DFT results

## beta-sodium disulfide (space group #194), (11$\bar{2}$0) surface plane, thickness t = 6.7 Å
GGA-PBEsol results
theoretical VBM–CBM gap: 1.25 eV

## aluminum gallium phosphide (AlGa$_{2}$P$_{3}$) (space group #36)
GGA-PBE results
average volume per atom: 20.9 A^3/atom